DFT results

r²SCAN+rVV10 run on film of Fm-3m Ir(111) on Pnma TiSi(001) finished: work of separation = 4.66 J/m^2, smallest cross-interface atomic separation = 2.29 Å, ΔΦ (film relative to the substrate) = 1.58 eV
r²SCAN+rVV10 run on film of C2/m Gd3BiO3(100) on P31c Si3N4(10-10) finished: work of separation = 2.23 J/m^2, smallest cross-interface atomic separation = 1.61 Å, interfacial dipole = -0.473 eV